First-principles data

Compound, Symmetry, Functional, Remark, Mixing energy relative to SrFe2As2 and CaFe2As2 in the I4/mmm structure [meV atom⁻¹]
ordered Sr0.5Ca0.5Fe2As2, "Cmmm, No. 65", BLYP, doubtful: it includes the strain energy of another functional's geometry, 6.903